Computed values

OH-terminated amorphous SiO2 (4.1 OH nm⁻²), reaction O-H* + O-B(NMe2)2* → (O)2B(NMe2)* + HNMe2 (later ligand exchange; following O-H* + B(NMe2)3 → O-B(NMe2)2* + HNMe2; the grafted B is bonded to one O of the surface), simulation box cross-sectional area: 1.45 nm2 / transition-state theory on rev-vdW-DF2//r2SCAN+rVV10 (remark: r2SCAN+rVV10 missed its lab check on barriers; one patch of a glass that a learned potential made) / log10 of the first-order rate constant for barrier crossing in 1/s at 100 °C: 4.7 / log10 of the first-order rate constant for barrier crossing in 1/s at 200 °C: 6.4 / log10 of the first-order rate constant for barrier crossing in 1/s at 300 °C: 7.5 / log10 of the first-order rate constant for barrier crossing in 1/s at 400 °C: 8.2